DFT results

Calculations on the etch step (*Si)2(*SiF)Si• + CH3Cl(g) → (*Si)2(*SiF)SiCl + CH3(g) (the dangling bond taking Cl from CH3Cl) on F-terminated Si(100)-(2×1) (one F per dimer atom) (A_cell = 1.18 nm²) with r²SCAN+rVV10 (remark: not checked against measurements) yield an adsorption energy before reaction (negative if bound) of -0.39 eV, a reaction energy (from the separated reactants to the separated products) of -0.53 eV, a reaction energy (from the separated reactants to the adsorbed products, before desorption) of -0.63 eV and a desorption energy of the gaseous product of 0.11 eV. Calculations on the reaction O-SiMe2(NMe2)* + H2O2 → O-SiMe(NMe2)(OMe)* + H2O (oxidant's insertion; following O-H* + SiMe2(NMe2)2 → O-SiMe2(NMe2)* + HNMe2; the grafted Si is bonded to one O of the surface) on α-cristobalite SiO₂(101) terminated by 4.9 non-geminal single silanol groups per nm² (in-plane supercell area 1.63 nm²) with ωB97M-V//r²SCAN+rVV10 with a CCSD(T) cluster correction (remark: not checked against measurements) yield an adsorption energy before reaction (negative if bound) of -0.65 eV, a reaction energy (from the separated reactants to the separated products) of -3.71 eV, a reaction energy (from the separated reactants to the adsorbed products, before desorption) of -4.43 eV and a desorption energy of the gaseous product of 0.72 eV.